With r2SCAN+rVV10, we obtain for α-MgCl₂ (R3̄m) a square root of the c-axis mean-square displacement (MSD) of Mg at 298 K of 0.152 angstrom, a u_rms,⊥c(Mg, 298 K) of 0.107 angstrom, a square root of the c-axis mean-square displacement (MSD) of Cl at 298 K of 0.131 angstrom and a u_rms,⊥c(Cl, 298 K) of 0.115 angstrom.

With r2SCAN meta-GGA, we obtain for melilite-type Be₂Nd₂SiO₇ a distance between the nearest beryllium and oxygen atoms of 1.57 angstrom, a distance between the nearest silicon and oxygen atoms of 1.64 angstrom and a distance between the nearest neodymium and oxygen atoms of 2.35 angstrom.

Calculations on TiSr₂BaO₅ (Immm) (300 K) with r2SCAN meta-GGA yield a phonon thermal conductivity in the a direction inside one 100 nm grain of 4.1 W/mK, a lattice thermal conductivity along the b axis within a single 100 nm grain of 2.5 W/mK and a κL ∥ c (within one 100 nm grain) of 1.7 W/mK.

With HSE06 with spin–orbit coupling, we obtain for electrons in Li₂BaMgP₂O₈ (P3̄) a maximum PF/τ at 300 K of 12 ×10¹⁰ W/(m K² s), a maximum PF/τ at 600 K of 34 ×10¹⁰ W/(m K² s) and a maximum PF/τ at 900 K of 53 ×10¹⁰ W/(m K² s).

With r2SCAN meta-GGA, we obtain for BaGeSi₃O₉ (P6̄c2) an elastic constant C11 of 223 GPa, an elastic constant C12 of 78.0 GPa, an elastic constant C13 of 91.4 GPa, an elastic constant C33 of 261 GPa and an elastic constant C44 of 65.8 GPa.

Calculations on Al₂Cd₃Si₃O₁₂ garnet with r2SCAN meta-GGA yield a root-mean-square displacement of Cd along one axis at 298 K of 0.075 angstrom, a root-mean-square displacement of Al along one axis at 298 K of 0.061 angstrom, a root-mean-square displacement of Si along one axis at 298 K of 0.055 angstrom and a root-mean-square displacement of O along one axis at 298 K of 0.069 angstrom.

With r2SCAN meta-GGA, we obtain for MgY₃N (Pm3̄m) a phonon energy at which the cumulative resistivity at 77 K reaches 50% of its total of 6.6 meV.

With r2SCAN+U, we obtain for BaNi2V2O8 (R-3) (at 300 K) a cubic anharmonic force as a percentage of the harmonic force at classical thermal displacements of 16, a four-phonon percentage of the total scattering rate of heat-carrying phonons of 9 and an off-diagonal contribution to lattice thermal conductivity in percent of 10.